At the PBEsol level, Mg3Mn2SnBr18 (space group P-1) (remark: doubtful: it relaxed to a cell whose proportions differ from the given one's by over 8%) shows a V/N of 26 Å³ per atom.
At the rev-vdW-DF2 level, hexagonal TiCoSi (space group P-62m) (remark: doubtful: the average over energy may be far from the value at the Fermi level itself, and can even change the other way) shows an average DOS within approximately ±0.4 eV of the Fermi level of 0.726 states/eV per atom.